[PBEsol] orthorhombic Ti5VO10 (Amm2), under biaxial strain of +3% in the (001) plane, other dimensions fixed: density of states within about 0.4 eV of the Fermi level = 0.652 states/eV per atom, spin polarisation near the Fermi level = 65.55 %, largest spin moment on one atom = 1.645 μB, mean in-plane stress, positive in tension = 10.84 GPa